DFT results

| Compound | Theory | ε_d (surface-layer Cu, E_F = 0) [eV] |
|---|---|---|
| (110) face of copper | r2SCAN+rVV10 | -2.43 |